Computed values

In13Ni4Th3 [Pm-3n] was studied in r2SCAN, for the best-conducting or the mean polarisation (remark: above a zero of ε1 at 0.70 eV that is too damped to count), where its lowest plasmon energy for the electric field along the most conductive direction or averaged over directions equals 12.42 eV.

Li2ScZr4Se8 [C2/m] was studied in r2SCAN, for the best-conducting or the mean polarisation (remark: above a zero of ε1 at 1.81 eV that is too damped to count), where its lowest plasmon energy for the electric field along the most conductive direction or averaged over directions equals 18.71 eV.

Within r2SCAN, for the best-conducting or the mean polarisation, CaMoO6SrV [P21] (wavelength: 633, thickness: 10) (remark: above a zero of ε1 at 0.29 eV that is too damped to count) is found to have a lowest plasmon energy for the electric field along the most conductive direction or averaged over directions of 2.00 eV.

BiCaPt [F-43m] was studied in r2SCAN, for the best-conducting or the mean polarisation, where its lowest plasmon energy for the electric field along the most conductive direction or averaged over directions equals 1.13 eV.

Within r2SCAN, for the best-conducting or the mean polarisation, Ca4Pb3Tl [P4/mmm] (remark: above a zero of ε1 at 2.89 eV that is too damped to count) is found to have a lowest plasmon energy for the electric field along the most conductive direction or averaged over directions of 11.52 eV.

Within r2SCAN+rVV10, for the best-conducting or the mean polarisation, CoGa2Ni [Fm-3m] (remark: above a zero of ε1 at 1.63 eV that is too damped to count) is found to have a lowest plasmon energy for the electric field along the most conductive direction or averaged over directions of 18.04 eV.

Ca4H12MgNi3 [Im-3m] was studied in r2SCAN, for the best-conducting or the mean polarisation, where its lowest plasmon energy for the electric field along the most conductive direction or averaged over directions equals 1.22 eV.

Within r2SCAN, for the best-conducting or the mean polarisation, CsCu2Se2 [I4/mmm] is found to have a lowest plasmon energy for the electric field along the most conductive direction or averaged over directions of 1.35 eV.